compound & space group & case & theory & remark & result \\
\hline
single Cu adatom on Au-substituted Co(0001) (Au in 1/4 of the top layer) & - & - & transition-state theory on RPBE & not checked against measurements; the added element's arrangement is assumed & rate per path of hopping in the easiest direction (25 °C) 6.1e+07 s⁻¹; rate per path of hopping in the easiest direction (100 °C) 5.2e+08 s⁻¹; rate per path of hopping in the easiest direction (250 °C) 5.9e+09 s⁻¹; rate per path of hopping in the easiest direction (400 °C) 2.3e+10 s⁻¹ \\
MoF4* → MoF3* + F* on the Mo/Si-terminated (110) surface of tetragonal MoSi2 & - & - & RPBE//rev-vdW-DF2 & - & activation barrier from the adsorbed reactant 0.77 eV \\
gas-phase dissociative ionization e⁻ + AsMe2(NHMe) → AsMe2⁺ + NHMe + 2 e⁻ & - & - & B2GP-PLYP-D3(BJ)//ωB97X-D3(BJ) & not checked against measurements & thermochemical threshold energy at 0 K 10.48 eV \\
clean Si(100)-p(2×2) surface with asymmetric dimers & - & Cl atom (bonded to B; one of 3 alike) of intact adsorbed BCl3, adsorbed at an areal density of 0.85/nm² & PBEsol ΔSCF on r2SCAN+rVV10 geometries & not checked against measurements; at best metastable, as a reacted form is lower & core-level Cl 2p3/2 binding-energy shift (relative to Cl bonded to B in gaseous BCl3) -3.59 eV \\
4H-carborundum & - & Al–C complex (Al_Si–C_i), 4H polytype, charge 0, spin 1/2, on the quasi-cubic site of Si, about Cs symmetry, nucleus: Si with 4 C at 1.85 to 1.90 Å, 4.54 Å from the atom with the most spin, mean of 2 alike & DD-PBE0 on HSE06 geometries & rough, as it's sensitive to the k-mesh; the isotropic part lacks core polarization & isotropic ²⁹Si hyperfine coupling a -13.1 MHz; axial ²⁹Si hyperfine coupling b (A∥ = a + 2b) -0.92 MHz \\
gas-phase dissociation SiMe3(CH2Ph) → SiMe2(CH2Ph) + CH3 & - & - & PBE0-D3(BJ)//ωB97X-D3(BJ) & not checked against measurements & bond dissociation energy at 0 K 3.77 eV \\
thermal ALD of RuSi on Ru/Si-terminated CsCl-type RuSi(110) from Ru(Me-amd)2(CO)2, then SiH2I2 & - & doses: 10 Pa for 2 s then 100 Pa for 10 s, with 5 s purges, Me-amd: N,N'-dimethylacetamidinate & a mean-field microkinetic model on rev-vdW-DF2 (worse than guessing on published processes) & this model missed its lab check; growth from the precursor alone may be false; the model has no sink for the precursor's carbon, so any that stays limits growth; some by-products' volatility is assumed; saturation is unsure, as dense layers rebuild the surface; no growth of RuSi, with solid Si3N4 favoured; that may be false, as this functional puts deposition too far uphill; not yet steady & net Ru growth per cycle (100 °C) 0.00 atoms/nm²; net Si growth per cycle (100 °C) 0.0058 atoms/nm²; net Ru growth per cycle (300 °C) 0.045 atoms/nm²; net Si growth per cycle (300 °C) 0.068 atoms/nm² \\
gas-phase reaction Ti(NHMe)(NMe2)3 → Ti(NMe2)3 + NHMe & - & - & CCSD(T)//PBE0-D3(BJ) & not checked against measurements & bond dissociation enthalpy at 298 K 365.3 kJ/mol \\
wurtzite GaN & P63mc & As on N's site, neutral, averaged over directions & PBEsol (partly with r2SCAN force constants) + T-matrix and Boltzmann transport & the same calculation in r2SCAN missed its lab check & lattice thermal conductivity at 300 K (1e17 defects/cm³) 224 W/(m K); lattice thermal conductivity at 300 K (1e18 defects/cm³) 220 W/(m K); lattice thermal conductivity at 300 K (1e19 defects/cm³) 194 W/(m K); lattice thermal conductivity at 300 K (1e20 defects/cm³) 117 W/(m K); lattice thermal conductivity at 300 K (1e21 defects/cm³) 45.8 W/(m K) \\
an isolated pair of neutral Mn and La atoms & - & lowest electronic state found, relative to the separate atoms & scalar-relativistic r2SCAN & not checked against measurements & interaction energy (0.3 Å apart) 8665.8 eV; interaction energy (0.35 Å apart) 5836.1 eV; interaction energy (0.4 Å apart) 4087.9 eV; interaction energy (0.45 Å apart) 2906.6 eV; interaction energy (0.5 Å apart) 2070.7 eV; interaction energy (0.6 Å apart) 1112.6 eV \\
gaseous NHBr⁺ & - & triplet, cation of: bromohydridonitrogen & ωB97X-D3(BJ) & a ground state's spin is unsure & N-H distance 1.031 Å; N-Br distance 1.670 Å; Br-N-H angle 135 degrees \\
CH2CHCCH adsorbed on Si-terminated PtSi(011) (axes b < a < c) & - & - & detailed balance with unit sticking on rev-vdW-DF2 & this method missed its lab check on binding energies & log10 of the desorption rate constant in s⁻¹ (200 °C) -11.1; log10 of the desorption rate constant in s⁻¹ (300 °C) -5.9; log10 of the desorption rate constant in s⁻¹ (400 °C) -2.3 \\
CH2CH2I* → CH2ICH* + H* on Mo(110) & - & - & harmonic transition-state theory on r2SCAN+rVV10//rev-vdW-DF2 & the same calculation in rev-vdW-DF2 missed its lab check on barriers; a reactant or product has no intact minimum & log10 of the forward rate constant in s⁻¹ (200 °C) 9.0; log10 of the forward rate constant in s⁻¹ (300 °C) 9.8; log10 of the forward rate constant in s⁻¹ (400 °C) 10.3 \\
amorphous In-Ga-Zn-O (In:Ga:Zn = 2:1:2) & - & Zn atom (neighbours O at 1.97, 1.99 and 1.99 Å; H at 1.86 Å; nearest metal Ga at 2.57 Å; 1.86 Å from the defect) at an O vacancy holding one H (charge 0; as H on metal; the missing O was bonded to 2 In and 2 Zn; nearest metals Zn at 1.9 Å, In at 2.1 Å, In at 2.3 Å, Zn at 2.4 Å and Ga at 2.7 Å) & LAK on r2SCAN geometries & not checked against measurements; a learned potential made the glass; it may ionize in a larger cell; the isotropic part lacks core polarization; this form is never the stable one in HSE06 & isotropic ⁶⁷Zn hyperfine coupling 21.1 MHz; principal ⁶⁷Zn hyperfine value (smallest in size) 10.1 MHz; principal ⁶⁷Zn hyperfine value (middle in size) 17.0 MHz; principal ⁶⁷Zn hyperfine value (largest in size) 36.2 MHz \\
clean wurtzite ZnO(10-10) surface & - & etch step CH3F(g) → CH3 (on 1 O) + F (on 2 Zn) (CH3F breaking its C-F bond), supercell cross-section 1.34 nm² & transition-state theory on RPBE//r2SCAN+rVV10 & not checked against measurements & log10 of the rate of crossing the barrier in s⁻¹ (from the gas at 1 Torr, per free site, 25 °C) -26.1; log10 of the rate of crossing the barrier in s⁻¹ (from the gas at 1 Torr, per free site, 250 °C) -13.8; log10 of the rate of crossing the barrier in s⁻¹ (from the gas at 1 Torr, per free site, 600 °C) -6.9 \\
AlI* on Al/Ni-terminated NiAl(110) precovered with 10.7 O*/nm² & - & cell cross-section 0.94 nm^2 & rev-vdW-DF2 & the surface itself rearranges & net Bader charge on the adsorbate 1.72 e; work function change on adsorption 0.03 eV; highest harmonic wavenumber of the adsorbate 435 cm-1 \\